Simulation summary

TlCu7S4 in P4/n / r2SCAN meta-GGA / E(VB) − E(VB−1): 0.00 eV